Simulation summary

reconstructed m-HfO<sub>2</sub>(001) (initially bare) with 8.5 O→S substitutions per nm², recoil ejection of HfS4 from the surface, single trajectory, E<sub>recoil</sub> = 17.59 eV, HfS<sub>4</sub> with its bridging ligands kicked collectively along the outward normal, 2 Hf–O + 7 S–Hf bonds to the surface, Hf depth 1.38 Å below the top atom, cell area 1.06 nm², 0 K, leaving fragment = kicked atoms + ligands still attached − any lost; r²SCAN molecular dynamics; rise of the leaving fragment at t = 16.07 fs: 0.52 angstrom; rise of the leaving fragment at t = 35.16 fs: 1.04 angstrom; rise of the leaving fragment at t = 57.25 fs: 1.52 angstrom; rise of the leaving fragment at t = 86.79 fs: 2.03 angstrom; rise of the leaving fragment at t = 119.79 fs: 2.52 angstrom; rise of the leaving fragment at t = 140.79 fs: 3.01 angstrom
interstitial carbon near the interface between amorphous HfO<sub>2</sub> and the underlying amorphous InGaZn<sub>4</sub>O<sub>7</sub>, 0.4 Å into the amorphous HfO2 from interface 2, bonded to 3 O at charge +4, bonded to 2 O + 1 Zn at charge +2, Fermi level at the VBM of amorphous InGaZn4O7, against graphite; r2SCAN meta-GGA (remark: one site in one model; not converged with the cell's size; not checked against measurements); formation energy of the +3 charge state: -2.54 eV
amorphous gallium zinc oxide with an atomic Ga:Zn ratio of 2:1, Ga atom (neighbours O at 1.83, 1.85 and 1.95 Å; H at 1.52 Å; nearest metal Ga at 2.72 Å; 1.52 Å from the defect) at an O vacancy holding one H (charge -1; as H on metal; the missing O was bonded to 3 Ga; nearest metals Ga at 1.6 Å, Ga at 1.7 Å, Ga at 2.2 Å, Zn at 3.3 Å and Ga at 3.5 Å); HSE06 on r²SCAN geometries (remark: such values missed their lab check; a learned potential made the glass; metals trap two of the electrons); ⁷¹Ga C_Q: -34.7 MHz; η (EFG): 0.80
pristine hexagonal La<sub>2</sub>O<sub>3</sub>(0001), C atom (bonded to 3 H and C; one of 2 alike) of intact adsorbed acetylacetone (enol), adsorbed at an areal density of 0.83/nm²; PBEsol ΔSCF on r²SCAN+rVV10 geometries (remark: not checked against measurements; at best metastable, as a reacted form is lower; a little less sure, as it converged slowly); core-level C 1s binding-energy shift relative to C bonded to 3 H and C in gaseous Hacac, a mean over 2 such atoms: -1.60 eV
α-cristobalite SiO2(101) with 4.9 single silanols per nm², band of the skeletal bend at CH bonded to two C and Hf (the 2nd highest in wavenumber of 3 such; 2 modes per cell) at the reacting site after the step O-H* + Hf(MeCp)2Me(OMe) → O-Hf(MeCp)2Me* + MeOH, 1.6 nm² cell; rev-vdW-DF2 (remark: not checked against measurements; the product may have lower forms); infrared band strength per cell for out-of-plane polarisation: 0.2 km/mol
the aqueous equilibrium [Ce(C2O4)(H2O)6]²⁺ ⇌ [Ce(C2O4)(OH)(H2O)5]⁺ + H⁺, ligand, in any protonation state: oxalate; PBE0-D3(BJ)/SMD//B3LYP-D4 with no outer waters and a literature proton hydration energy (remark: the same calculation in ωB97M-V/SMD missed its lab check; the method's mean absolute error on like measurements is 4.1 log units); negative base-10 logarithm of the acid dissociation constant at 25 °C: -1.2
polar orthorhombic (Pca21) Hf0.5Zr0.5O2 with Ba on 3.12% of the cation sites and compensating vacancies on 1.56% of the O sites, (111) film at +2% biaxial strain, one quasi-random Zr16Hf15BaO63 cell, uniform polarization reversal with the polar and spacer layers swapping roles; DFT (PBEsol) (remark: not checked against measurements); energy of the switched state referenced to the as-built state, dopants staying on the same sites: 16.0 meV per formula unit; spontaneous polarisation along c, taken as half the switched charge: 45.4 μC cm⁻²
wurtzite ZnS with Cd on 16.7% of the cation sites, stress-free, one quasi-random Zn40Cd8S48 cell; r²SCAN+rVV10 (remark: not checked against measurements); open-circuit LA velocity along c, v<sub>L</sub>^D: 5.73 km/s
an O vacancy with added N near the interface of amorphous SiO2 on amorphous InGaZnO4 (model 2), 0.5 Å into the amorphous InGaZnO4 from interface 1; HISS (remark: one site in one model; includes a wider rearrangement of the stack; a lower structure may be missing; the passivant doesn't stay bonded at the defect; an unsure charge correction; not checked against measurements); binding energy of N relative to a free N atom (positive if bound), Fermi level at the VBM of amorphous InGaZnO<sub>4</sub>: 7.86 eV
Al3Hf in I4/mmm, free-standing 1.88 nm thick (112) film, D022 structure, 8 atomic layers, 300 K, current along [11-1]; PBEsol + non-self-consistent spin-orbit coupling on rescaled r²SCAN geometries (remark: not checked against measurements); ballistic conductance per unit width: 7.90 G₀/nm; Sharvin conductance per unit area: 0.326 ×10¹⁵ S/m²; bulk-normalized ballistic conductance per area: 0.680; fraction of bulk conductivity at the same constant scattering time: 0.431
non-crystalline ZrO<sub>2</sub>, reaction Zr-O + HBr → Zr-Br + H-O of one molecule with one Zr-O bond, for the bond with the lowest-energy transition state found; r²SCAN on r²SCAN+rVV10 geometries (remark: barely checked against measurements; a learned potential made the glass; probably about 0.2 eV too low, to judge by coupled cluster on molecules; the search is unsure in glasses with a metal; the molecule may have easier ways to react); E<sub>act</sub> with respect to the molecule's most favorable state next to the bond: 0.05 eV
clean Pd(111), ordered monolayer of the phosphonic acid C6H7O3P (R-PO(OH)2 → RPO3H* + ½ H2, R = phenyl), 4.36 molecules/nm², 2 per cell; optB88-vdW on rev-vdW-DF2 geometries (remark: not checked against measurements; r2SCAN+rVV10's magnetism here may be an artefact; without spin, though the layer may be magnetic); monolayer formation energy per molecule from the uncoated substrate and the vapor (negative values favorable): -1.49 eV
clean Cu(110), N atom (in NH2; bonded to 2 H, and to 2 Cu of the surface) of the adsorbed product of the step NH3 → NH2* + H* (NH3 dissociates at a bond to H), adsorbed at an areal density of 0.93/nm²; RPBE ΔSCF on r²SCAN+rVV10 geometries (remark: not checked against measurements; the product may have lower forms); XPS chemical shift of N 1s vs. N bonded to 3 H in NH<sub>3</sub>(g) (adsorbate-free surface work function added): -3.62 eV
wurtzite GaN in P6<sub>3</sub>mc, pair made of a Zn substitutional on Ga and an interstitial F atom (Zn<sub>Ga</sub>–F<sub>i</sub>), charge -1, Cs symmetry, local vibrational mode: the 3rd highest of 6, mostly of atoms other than the defect's F; r2SCAN meta-GGA (remark: may lie within the host's longitudinal optical band); harm. freq.: 755 cm⁻¹
reactant-complex minimum on the gas-phase potential energy surface for the protolysis RhF<sub>6</sub> + HN(CH<sub>3</sub>)<sub>2</sub> → Rh(N(CH<sub>3</sub>)<sub>2</sub>)F<sub>5</sub> + HF, quartet electronic state; r²SCAN-D4//ωB97X-D3(BJ) (remark: not checked against measurements); H(298 K) − ΣH(free reactants, 298 K): -198.7 kJ mol⁻¹
titanium nitride TiN in Fm-3m, brittle cleavage along a (100) sheet of Cu solutes occupying Ti lattice sites, Cu sheet, 2.79 per nm² or 1 per 4 primitive cells of the plane, charge-balanced cell, separation between atomic planes 2.12 Å apart, outermost atoms Ti and N on either side; RPBE on rescaled r²SCAN geometries (remark: not checked against measurements); change in relaxed cleavage energy per copper atom (energy of segregation from the crystal to the cleaved surface, negative means embrittlement): -0.53 eV; relative shift of the relaxed separation work from the pure-crystal value: -11.4 %; relaxed work of separation W<sub>sep</sub> (both surfaces combined): 1.811 J/m2